First-principles data

## CeRhAs (space group No. 62)
HSE06 hybrid DFT results
calculated direct band gap: 0.62 eV

## NaBC (space group R3m)
HSE06 hybrid DFT results
calculated direct band gap: 1.12 eV

## BeP2O4F4 (space group No. 9)
HSE06 hybrid DFT results
calculated direct band gap: 8.34 eV

## Sr3Co(CN)3 (space group No. 176)
HSE06 hybrid DFT results
calculated direct band gap: 2.03 eV

## (H2O2)(Cl2)2 (space group No. 5)
r2SCAN+D4 results
calculated direct band gap: 3.10 eV

## Fe2F7 (space group No. 4)
r2SCAN+U results
calculated direct band gap: 0.79 eV

## RhReO2Cl4 (space group No. 12)
DFT (PBE) results
calculated direct band gap: 0.56 eV

## Mn4AsCl5 (space group No. 2)
r2SCAN+U+rVV10 results
calculated direct band gap: 2.62 eV

## Na3Y3I4Br8 (space group No. 10)
DFT (PBE) results
calculated direct band gap: 2.81 eV

## LuAsO4 (space group I41/amd)
HSE06 hybrid DFT results
calculated direct band gap: 6.03 eV
density: 6.86 g/cm³

## Gd3GaO6 (space group No. 36)
DFT (PBE) results
calculated direct band gap: 3.27 eV

## 2H-AuAlO2
HSE06 hybrid DFT results
calculated direct band gap: 2.64 eV